Calculated properties

Compound, Case, Functional, Remark, Result
"t-Hf0.5Zr0.5O2 (110) slab in vacuum (P42/nmc, 6 cation layers)", "orientation given in the axes of a 3.6 × 3.6 × 5.2 Å cell, Hf planes alternating with Zr planes, 1 HF per surface, in-plane cell area 26 Å²", r2SCAN+rVV10, not checked against measurements; it may have no barrier to the lower form; only metastable, "effective coordination number (ECN) in cation layer 1 from the surface, top and bottom averaged 6.1; effective coordination number (ECN) in cation layer 2 from the surface, top and bottom averaged 7.0; effective coordination number (ECN) in cation layer 3 from the surface, top and bottom averaged 6.7"
vacuum-separated HfO2 (010) slab containing 6 cation planes and constructed from the non-centrosymmetric orthorhombic structure (space group Pca2_1), "top and bottom surfaces each with 1 adsorbed NH3 per 26 Å² cell, polar direction c", r2SCAN+rVV10, not checked against measurements; sensitive to the arrangement of H; the k-mesh can miss a band edge, "mean electron affinity χ of the two faces, referenced to the bulk conduction band minimum 0.78 eV"